Calculated properties

Li2ZnCl4 (I-42m)
functional: r²SCAN, of the electrons alone, at long wavelengths
refraction index: 1.595
birefringence Δn: 0.015

alpha-Mg3Sb2
functional: hybrid DFT (HSE06)
computed band-gap energy: 0.61 eV
observed: band gap = 0.82 eV (α, 298 K)

CuGa2Si2As5 (C2, #5)
functional: DFT (r2SCAN)
E_f: -0.24 eV/atom

SrPtAl (Pnma, #62)
functional: DFT (r2SCAN)
E_f: -0.89 eV/atom

Y3Si (Pnma, #62)
functional: a learned potential, quasi-harmonic to first order, on a structure that the potential relaxed and DFT didn't
αc (300 K, MLIP): 10.2 ×10⁻⁶ K⁻¹

Li4Zn5Si3 (Pmm2, #25)
functional: r²SCAN+rVV10
mean atomic volume: 14.6 Å³/atom

Pt2B (P6_3/mmc, #194)
functional: DFT (r2SCAN)
density ρ: 17.36 g/cm^3
cohesive energy per atom: 6.04 eV/atom
electronic DOS g(EF): 0.604 per eV per atom

SrPtSb (I4_1md, #109)
functional: DFT (r2SCAN)
bulk resistivity at room temperature: 38.5 micro-ohm cm